Simulation summary

formula & space group & case & functional & remark & result \\
\hline
otherwise H-passivated Si(001)-2×1 surface & - & reaction SiH2Cl2(g) → SiH2Cl* + Cl* (dissociative adsorption; SiH2Cl goes to the Sn atom and Cl to the Si atom) at the two atoms of one dimer (bare Si and bare Sn), 2.36 nm² surface cell & HSE06-D3(BJ)//r2SCAN+rVV10 with a ωB97M-V cluster correction & not checked against measurements & adsorption energy prior to reaction, negative for binding -0.55 eV; energy change on going from the separated reactants to the product -1.95 eV \\
amorphous In-Zn-O with In:Zn = 1:3 & - & Zn atom (bonded to 4 O at 1.92 to 2.06 Å), pristine structure from quench run 1 & r²SCAN & such values missed their lab check; a learned potential made the glass & ⁶⁷Zn NMR quadrupolar coupling parameter C_Q 14.6 MHz; quadrupolar asymmetry 0.85 \\
fluorinated monoclinic HfO2(-111), with 18.3 F per nm² & - & reaction Hf(C2H5)* + F* + Zn(C2H5)2(g) → Hf(C2H5)2* + ZnF(C2H5)(g) at a top Hf atom (originally bonded to already come out onto the surface, 6.3 Å from its site, and has 6 F), in a rebuilt form of the surface, 1.31 nm² cell & RPBE//r2SCAN+rVV10 & not checked against measurements; the surface has many rebuilt forms, and lower ones may exist; the surface is metastable, as it has a lower form & ligand uptake energy (negative = exothermic) 1.45 eV \\
surface reaction Al(CH$_3$)$_2$Cl* + Ti(CH$_3$)Cl$_3$* → Al(CH$_3$)$_2$Cl$_2$* + Ti(CH$_3$)Cl$_2$* on the Al-terminated γ-TiAl(110) surface & - & - & rev-vdW-DF2 & this method missed its lab check; the saddle is only one stage's, and another may be higher; DFT didn't follow the whole path & activation energy relative to the separately adsorbed reactants 0.86 eV \\
TiSi2 & Fddd & (011) surface, C54 structure, axes b < a < c, 16.7 Å slab, relaxed in the 1×1 cell, cut between atomic planes 2.08 Å apart, with Ti and Si outermost on both sides, for the Ti atom 1.95 Å below the outermost atom & r²SCAN & r2SCAN probably overstates the clean faces' magnetism & z − z$_{bulk}$ (z along the outward surface normal) 0.08 angstrom; lateral displacement relative to the bulk-terminated position 0.03 angstrom; Bader effective charge Q 1.23 e; d$_{min}$(Ti-Si) 2.563 angstrom \\
borophosphosilicate glass with three B and two P to 14 Si (modelled as Si28B6P4O75) & - & reaction Si-O + NH3 → Si-NH2 + H-O of one molecule with one Si-O bond, at one 1.64 Å bond picked as typical, with the attacked Si bonded to 4 O, and the leaving O to 2 Si at an angle of 128° to the bond & transition-state theory on r2SCAN+rVV10 & not checked against measurements; the glass is a bond-switching model; other bonds change too; may be several orders of magnitude too high; rough, as the saddle's unstable mode wasn't resolved; no tunnelling or back reaction & log10 of the number of reactions per bond per second at 25 °C when equilibrated with the gas at 1 bar -29.9 \\
c-C(CHCH)CCHCHCHCH/Ru(10$\bar{1}$5) & - & - & RPBE//rev-vdW-DF2 & the same calculation in rev-vdW-DF2 missed its lab check & reaction energy of formation from gaseous CH$_4$ and gaseous H$_2$ 9.35 eV \\
vapor-phase elimination of atomic Cl from GaCl$_2$(NH$_3$) to give GaCl(NH$_3$) & - & - & CCSD(T)//ωB97X-D3(BJ) & not checked against measurements & bond dissociation energy at 0 K 2.53 eV \\
amorphous In-Ga-Zn oxide (In:Ga:Zn = 1:1:2) & - & O atom (neighbours Zn at 1.93 Å (which has 4 O), In at 2.08 Å (5 O), In at 2.17 Å (6 O); 3.85 Å from the defect) at an O vacancy holding two H (charge 0; as two H on metals; the missing O was bonded to 3 In and 1 Zn; nearest metals In at 2.1 Å, Zn at 2.3 Å, In at 2.5 Å, In at 2.6 Å and Zn at 3.4 Å) & LAK ΔSCF on r2SCAN geometries & not checked against measurements; a learned potential made the glass; includes a lasting rearrangement of the glass & O 1s binding energy relative to the average for oxygen in the defect-free film -0.82 eV \\
amorphous Al2O3 with 7.2 OH per nm² & - & C atom (bonded to 3 H and C; C-C 1.48 Å) of intact adsorbed acetone, coverage 0.90 per nm² & r2SCAN on r2SCAN+rVV10 geometries & one small patch, and a learned potential made the glass; the surface is metastable, as it has a lower form & Bader atomic charge q(C) in the electronic ground state -0.07 e; final-state Bader charge of C, including the core-hole charge -1.17 e; Bader electrons gained by the adsorbate upon core-hole creation (overestimates the charge transfer) 0.11 \\
AlH(N(CH$_3$)$_2$)2 on the Al/Co-terminated CoAl(110) surface & - & - & detailed balance with unit sticking on optB88-vdW//rev-vdW-DF2 & the same calculation in rev-vdW-DF2 missed its lab check on binding energies; some starts fell apart, so it may be short-lived & log10(k$_{des}$/s⁻¹) at 200 °C -14.9; log10(k$_{des}$/s⁻¹) at 300 °C -8.9; log10(k$_{des}$/s⁻¹) at 400 °C -4.8 \\
monoclinic HfO$_2$ & P2$_1$/c & Mo interstitial, M$_{tot}$ = 1 μ_B at q = +3, M$_{tot}$ = 2 μ_B at q = +2, metastable state at q = +3 & DD-r2SCAN & the host also self-traps holes; such barriers missed their lab check, and real ones can be far lower & height of the crossing point above the initial-state minimum in the configuration coordinate diagram, hole capture at q = +2 1.03 eV; Marcus activation energy for hole capture by the defect in charge state +2 0.96 eV \\
amorphous Si3N4 with 4.3 NH2 and 4.3 NH per nm² & - & reaction N-H* + Hf(OtBu)4 → N-Hf(OtBu)3* + tBuOH (Hf(OtBu)4 = tetrakis(tert-butoxo)hafnium) at a full inhibitor layer of acetic acid (bound by AcOH + NH2* → C2H3O2* + NH3; 4.3 per nm²), less one molecule per cell,, 1.16 nm² cell, gas at 10 Pa & transition-state theory on optB88-vdW//r2SCAN+rVV10 & not checked against measurements; crowded by its periodic images; its edge-sharing tetrahedra may be unusually reactive; one patch of a glass that a learned potential made; the slab has a lower form; with estimated vibrations & log10 of the net rate per site in s⁻¹ at 150 °C, ignoring competing reactions -15.7; log10 of the net rate per site in s⁻¹ at 250 °C, ignoring competing reactions -14.2; log10 of the net rate per site in s⁻¹ at 350 °C, ignoring competing reactions -13.1 \\
amorphous SiO$_2$ with 4.1×10¹⁴ OH/cm² & - & H2 adsorbed on a full inhibitor layer of trimethoxy(phenyl)silane (bound by SiPh(OMe)3 + H* → SiC8H11O2* + CH4O; 2.1 per nm²), 1.45 nm² supercell & HSE06-D3(BJ)//r2SCAN+rVV10 & r2SCAN+rVV10 missed its lab check on layers' densities and losses; one patch of a glass that a learned potential made; the slab has a lower form & molecular adsorption energy (negative if bound) -0.06 eV \\
wurtzite GaN & P6$_3$mc & Ni interstitial, charge +1, spin 1/2, about Cs symmetry, nucleus: Ni with 3 N at 1.92 to 1.98 Å and 6 Ga at 2.31 to 2.46 Å, part of the defect and with the most spin & HSE06 & transition-metal guests' couplings missed their lab check; much of the isotropic part may be the PAW potential's error; the orbital term is left out, and may be large & ⁶¹Ni A-tensor principal value (smallest in magnitude) -13.7 MHz; intermediate-magnitude principal value of the ⁶¹Ni hyperfine tensor -21.1 MHz; largest-magnitude eigenvalue of the nickel-61 hyperfine coupling tensor 228 MHz; core-polarization contribution to the ⁶¹Ni isotropic hyperfine coupling constant 79.2 MHz \\
Ir(111)-(2×2) with 0.25 ML of O in fcc sites & - & C atom (in CH3; bonded to 3 H, and to Ir of the surface) of reacted ZnMe2 (split into CH3Zn (on Ir) and CH3 (on Ir)), surface coverage 0.98 nm⁻² & RPBE ΔSCF on r2SCAN+rVV10 geometries & its lab check passed, but had no case like this; other products may be lower & C 1s BE (vs. E$_F$, one-point calibration to experiment) 282.58 eV \\
scission by HF(aq) with HCl(aq) of the Si–N bond in the Si(NH$_2$)$_3$-N(SiH$_3$)$_2$ cluster model of SiN_x & - & 3 extra explicit H2O, [preassociated etchant] = 1 M, associative mechanism & PBE0-D3(BJ)/SMD//B3LYP-D4 & this method missed its lab check & Gibbs free energy of TS4 (Si–F bond formation) relative to the separated reactants at 25 °C -54.9 kJ/mol; G$_{rel}$ of the 4th intermediate (adduct, 25 °C, separated reactants as reference) -149.0 kJ/mol; Gibbs free energy of the fifth transition state (2 H transfers) relative to the separated reactants at 25 °C -75.2 kJ/mol; Gibbs free energy at 25 °C of adduct intermediate Int5 referenced to the infinitely separated reactants -84.9 kJ/mol; free-energy change at 25 °C on going from the separated reactants to the sixth transition state (cleavage of the Si-N bond) -73.4 kJ/mol; ΔG(separated reactants → product complex) at 25 °C -176.6 kJ/mol \\
non-crystalline In–Ga–Zn oxide with [In]:[Ga]:[Zn] = 5:1:6 & - & O atom (bonded to 1 Ga and 3 Zn; 3.99 Å from the defect) at an O vacancy holding one H (charge -1; as H on metal; the missing O was bonded to 1 In, 1 Ga and 2 Zn; nearest metals Zn at 2.0 Å, In at 2.1 Å, Zn at 2.3 Å, Ga at 2.4 Å and Zn at 2.9 Å) & LAK on r2SCAN geometries & such values missed their lab check; a learned potential made the glass; it may ionize in a larger cell; metals trap two of the electrons, and in HSE06 such forms are almost never as stable as charge +1 & oxygen-17 quadrupolar coupling C_Q 4.38 MHz \\
gas-phase reaction B(NMe2)2(OiPr) → B(NMe2)2 + OiPr & - & - & PBE0-D3(BJ) & - & d(B-O) to the leaving ligand in the reactant 1.386 angstrom; total Wiberg-Mayer bond order to the dissociating ligand 1.03; inverse compliance constant of the breaking bond 524 N/m; total Bader charge of the departing ligand in the reactant complex -0.81 e; D$_e$ to unrelaxed fragments 540 kJ/mol \\
HF adsorbed on Al-terminated RuAl(100) & - & - & RPBE//rev-vdW-DF2 & the same calculation in rev-vdW-DF2 missed its lab check on binding energies; some starts fell apart, so it may be short-lived & adsorption free energy in the harmonic approximation at 200 °C and 10 Pa 0.79 eV; adsorption free energy in the harmonic approximation at 300 °C and 10 Pa 0.98 eV; adsorption free energy in the harmonic approximation at 400 °C and 10 Pa 1.17 eV \\
amorphous TiO2 & - & one H2O molecule, at one cell's lowest site, centred 2.32 Å from the nearest atom of the undisturbed glass, closest contact H to O 1.95 Å & PBE0-D3(BJ) on r2SCAN+rVV10 geometries & not checked against measurements; a learned potential made the glass; for the intact gas, which may also react with the glass & E(host + dissolved gas) − E(host) − E(free gas) -0.89 eV \\
clean Si(100)-p(2×2) with buckled dimers & - & BCl3 adsorbed, 1.18 nm² surface unit cell, gas-phase pressure of 10 Pa & transition-state theory on rev-vdW-DF2//r2SCAN+rVV10 & this method missed its lab check on desorption & log10 of the equilibrium fractional coverage by the intact molecule at 250 °C, ignoring reactions -3.4 \\
clean Mo(110) & - & reaction HfCl4 → HfCl3* + Cl* at a full inhibitor layer of 3-hexyne (bound by hexyne → C6H9* + ½ H2; 3.3 per nm²), less one molecule per cell,, 1.54 nm² surface unit cell, gas-phase pressure of 10 Pa & transition-state theory on rev-vdW-DF2//r2SCAN+rVV10 & not checked against measurements; from a constrained structure, not a true saddle; the rate leaves out the wait in a deeper state, so may be far too fast; the top may be a constrained point on the way into the layer; with estimated vibrations & Arrhenius activation energy at 250 °C, relative to the adsorbed state 0.36 eV; log10 of the first-order rate constant for reaction of the adsorbed species, in s⁻¹, at 250 °C 9.4; log10(k$_{rev}$/s⁻¹) at 250 °C -2.7; log10 γ (γ = reaction probability per collision) at 250 °C -3.9 \\
the aqueous cleavage of the Hf-O bond of Hf(OH)3-OHf(OH)3 (a cluster model of HfO2) by oxalic acid & - & 3 further explicit waters, etchant at 1 mol/L, a path on which the metal first binds the new group & ωB97M-V/C-PCM//B3LYP-D4 & this method missed its lab check; rough, as its top isn't a saddle; the metal has fewer neighbors than in many solids, so may react far more easily than its film; the metal may hold too few waters; ωB97M-V's barriers on metals are below measured ones; forms with a further bridge, which can be much lower, were left out & Gibbs free energy of activation ΔG‡ at 25 °C for the greatest climb from the reactants or any previously reached minimum 81.1 kJ/mol; log10 of the per-bond transition state theory rate in s⁻¹ at 25 °C in 1 M etchant -1.4 \\
I replacing one Si atom at a depth of 3.1 Å in Ni-terminated δ-Ni$_2$Si(100) & - & axes chosen so that b < a < c & r2SCAN+rVV10 on rescaled rev-vdW-DF2 geometries & the same calculation in rev-vdW-DF2 missed its lab check on pure metals; the clean slab may be magnetic; metastable, as a structure with a displaced host atom lies lower & substitution energy ΔE$_{sub}$ (I source: HI gas minus 0.5 H$_2$, Si sink: solid Si) 4.32 eV \\
gas-phase dissociative electron attachment e⁻ + GaH3(PMe3) → GaH2(PMe3) + H⁻ & - & - & r2SCAN-D4//ωB97X-D3(BJ) & not checked against measurements & E$_{th}$ (thermochemical, 0 K) 2.64 eV \\
a-InGaZnO$_4$ (cooling rate 3 K/ps) & - & O atom (bonded to 3 In and 1 Zn; 3.43 Å from the defect) at an O vacancy (charge +2; the missing O was bonded to 1 In and 2 Ga; nearest metals Ga at 2.2 Å, In at 2.5 Å, Ga at 2.7 Å, Ga at 3.2 Å and In at 3.7 Å) & HSE06 on r2SCAN geometries & such values missed their lab check; a learned potential made the glass; includes a lasting rearrangement of the glass; the sign means little, as η is near 1 & oxygen-17 quadrupolar coupling C_Q 2.56 MHz \\
Ca-Hf co-doped wurtzite AlN with 25% Ca and 25% Hf on the cation sites & - & fully relaxed Al$_{24}$Ca$_{12}$Hf$_{12}$N$_{48}$ supercell, one special quasi-random structure & LDA & the same calculation in r2SCAN+rVV10 missed its lab check & ε$_∞$ perpendicular to c 5.68; high-frequency dielectric constant parallel to the c axis 5.96 \\
reaction AlH(AsH$_3$)(g) + e⁻ → Al(AsH$_3$)⁺(g) + H⁻(g) + e⁻ & - & - & ωB97M-V//ωB97X-D3(BJ) & not checked against measurements; the neutral has a lower form & E$_{th}$ (thermochemical, 0 K) 7.52 eV \\
amorphous Ga-Zn-O with Ga:Zn = 5:1 & - & O atom (bonded to 3 Ga; to 2 Ga and 1 Zn without the defect; 3.00 Å from the defect) at interstitial H (charge -1; as H on metal; nearest metals Ga at 1.5 Å, Ga at 1.8 Å, Ga at 3.0 Å, Ga at 3.1 Å and Ga at 3.2 Å) & HSE06 on r2SCAN geometries & such values missed their lab check; a learned potential made the glass; usually not the lowest form at this charge; the sign means little, as η is near 1 & oxygen-17 quadrupolar coupling C_Q 3.84 MHz \\
antipolar Pbca-HfO$_2$ with 6.25% of the host cations replaced by silicon & - & on a (111) polar-phase template at -1% epitaxial strain, in its own energetically favored orientation, one Hf$_{30}$Si$_2$O$_{64}$ quasirandom configuration & LDA & not checked against measurements & energy difference from the polar Pca2_1 film, E − E$_{film}$(Pca2_1) 0.9 meV per formula unit \\
the aqueous cleavage of the Si-N bond of Si(NH2)3-NH2 (a cluster model of silicon nitride) by water (helped by F⁻) & - & 3 further explicit waters, etchant at 1 mol/L, associative path & ωB97M-V/C-PCM//B3LYP-D4 & this method missed its lab check & G(reactant complex) − G(separated reactants) at 25 °C 33.5 kJ/mol; ΔG of TS1 for Si-O bond formation at 25 °C with respect to the separate reactants 102.6 kJ/mol; Gibbs free energy change for forming the intermediate adduct from the separated reactants at 25 °C 22.8 kJ/mol; G(TS2) − G(separated reactants) for the Si–N bond-breaking step at 25 °C 28.6 kJ/mol; ΔG(separated reactants → product complex) at 25 °C -16.5 kJ/mol \\